Simulation summary

Formula	Symmetry	Case	Theory	Remark	Result	measured
triclinic KNa7Ba4Mg4(PO4)8	P1, No. 1	-	hybrid DFT (HSE06)	-	calculated band-gap energy 6.93 eV	-
Ba2Sr2Ga2TiTeO12	R-3m	-	hybrid DFT (HSE06)	-	calculated minimum direct band gap 2.65 eV	-
Ti3Os5Ge2	R-3m	(11-23) surface	r²SCAN+rVV10	may be polar	surface energy per unit area 3.26 J/m^2	-
monoclinic Ba2Zr2TiO8	Cm, No. 8	(100) surface plane	DFT (r2SCAN)	-	surface energy per unit area 1.08 J/m^2	-
LiMo2Al2B2	Cmmm	-	DFT (r2SCAN)	-	atomic volume 12.1 Å^3/atom	-
hexagonal Ta2Co3Si	P63/mmc, No. 194	(10-10) surface plane	DFT (r2SCAN)	-	workfunction 4.96 eV	-
orthorhombic Tb6HgSe4	Cmcm, No. 63	-	hybrid DFT (HSE06)	4f levels left out	calculated band-gap energy 0.00 eV	-
monoclinic Ba11Sb4Te5	Cc, No. 9	-	hybrid DFT (HSE06)	-	calculated band-gap energy 1.43 eV	-
Cs12Ag5BiCuV5Te24	F222	(011) surface	r²SCAN+rVV10	-	surface energy per unit area 0.24 J/m^2	-
trigonal GaTiF7	P3121, No. 152	-	DFT (r2SCAN)	-	bulk modulus 32 GPa	-
orthorhombic MgNi2O3	Immm, No. 71	(103) surface plane	r²SCAN+U	-	ionization energy 5.10 eV	-
cubic ordered Ga0.25Al0.75As	P-43m, No. 215	-	DFT (r2SCAN)	-	atomic volume 22.9 Å^3/atom	-
tetragonal Sc3W2Si4	P41212, No. 92	-	DFT (r2SCAN)	-	atomic volume 16.2 Å^3/atom	-
trigonal B4O3N2	P31m, No. 157	(0001) surface plane	DFT (r2SCAN)	-	surface energy per unit area 0.01 J/m^2	-
TlCdO(OH)2F	P21	-	HSE06+D3	-	calculated band-gap energy 2.29 eV	-
orthorhombic MoTc2B	Cmcm, No. 63	(041) surface plane	DFT (r2SCAN)	-	workfunction 4.32 eV	-
Be2PN3	Cmc21	-	DFT (r2SCAN)	-	atomic volume 7.8 Å^3/atom	-
hexagonal Cu2Al	P6122, No. 178	-	DFT (r2SCAN)	-	E_form -0.22 eV/atom	Cu2Al (γ): formation enthalpy -68.9 kJ/mol
cubic As4S6	Fd-3m, No. 227	(551) surface plane	r²SCAN+rVV10	-	surface energy per unit area 0.07 J/m^2	-
Li2MgSiTe2Se2	Pc	-	DFT (r2SCAN)	-	atomic volume 27.1 Å^3/atom	-
BaBiCl5	C2/c	no spin	HSEsol	-	calculated minimum direct band gap 3.34 eV; D_calc 3.45 g/cm3	-
orthorhombic AcVO4	Pna21, No. 33	-	hybrid DFT (HSE06)	-	calculated minimum direct band gap 5.51 eV; bandgap calculated with spin–orbit coupling (SOC) 5.45 eV	-
ZnIn2S4	I-4	(110) surface	the study of adsorption in HSE06 (starting from r²SCAN+rVV10's structures)	-	E_ad of H using HSE06 0.48 eV	-
LiGdMg2Mo6O16	P3m1	-	r²SCAN+U	the magnetic order is undecided	maximum magnetic moment on an individual atom 6.84 μ_B; magnetic polarization J 0.27 T; energy by which FM order is favored over the best competing order 0.0 meV per magnetic atom	-